{"formula": "single-layer AlInSSe₂ with the α-In₂Se₃ structure, layer sequence Se–Al–S–In–Se from the bottom", "case": "uniform switching at fixed lattice from fourfold-below, sixfold-above, s = path length summed over all atoms, polar form having its fourfold metal below", "xc": "r2SCAN+rVV10", "remark": "not checked against measurements", "energy relative to the starting structure at path length s = 4.51 Å [meV per 5-atom cell]": 366.3}